First-principles data

According to r2SCAN+U, Ba4La4Cu4O18B3 (space group Pmm2) has a formation enthalpy of -2.71 eV per atom. According to r2SCAN+rVV10, Ag3TeS4 (space group Pmn21) has a formation enthalpy of 0.04 eV per atom. According to r²SCAN, SrCoPdAl5 (space group Imm2) has a formation enthalpy of -0.49 eV per atom. At the r2SCAN+rVV10 level, U2AgNa2Se6 (space group C2/m) shows a formation enthalpy of -1.25 eV per atom. According to r²SCAN, Li5AlCl8 (space group Cmmm) has a formation enthalpy of -1.99 eV per atom. At the r²SCAN level, NiCo2Sc3 (space group P4/mmm) shows a formation enthalpy of -0.37 eV per atom. At the r²SCAN level, MgK3Cs3F8 (space group R-3m) shows a formation enthalpy of -3.06 eV per atom. At the r²SCAN level, Ni2YSi2 (space group P4/nmm) shows a formation enthalpy of -0.87 eV per atom. According to r2SCAN+rVV10, Cs3Ag2MgBr9 (space group P-3m1) has a formation enthalpy of -1.33 eV per atom. At the r²SCAN level, GaAgSc (space group P63/mmc) shows a formation enthalpy of -0.45 eV per atom. According to r²SCAN, Co5NiPt2 (space group Pbam) has a formation enthalpy of -0.08 eV per atom. At the r2SCAN+rVV10 level, C18H9Cl2N3O3 (space group P-1) shows a formation enthalpy of -0.06 eV per atom. According to r2SCAN+rVV10, Tl4NpS4 (space group C2/m) has a formation enthalpy of -0.96 eV per atom. According to r2SCAN+rVV10, RhLa7Cl12 (space group R-3) has a formation enthalpy of -2.32 eV per atom. At the r²SCAN level, PdAu2Zn (space group I4/mmm) shows a formation enthalpy of -0.26 eV per atom. At the r2SCAN+U level, PuCdF6 (space group R-3m) shows a formation enthalpy of -3.29 eV per atom. At the r²SCAN level, GaFe6Ge (space group P4/mmm) shows a formation enthalpy of -0.05 eV per atom. At the r2SCAN+rVV10 level, AuInCl4 (space group I-4) shows a formation enthalpy of -0.88 eV per atom. At the r²SCAN level, InPd2Ba (space group R-3m) shows a formation enthalpy of -0.69 eV per atom. According to r²SCAN, In2AuSr8 (space group C2/m) has a formation enthalpy of -0.38 eV per atom. According to r²SCAN, Ca17Sr2 (space group R-3m) has a formation enthalpy of 0.10 eV per atom. According to r²SCAN, Ga3Pd4MgCa2 (space group P-4m2) has a formation enthalpy of -0.75 eV per atom. At the r2SCAN+rVV10 level, ThH2Br2 (space group R-3m) shows a formation enthalpy of -1.31 eV per atom. At the r²SCAN level, Pd6IrTa2 (space group C2/m) shows a formation enthalpy of -0.41 eV per atom.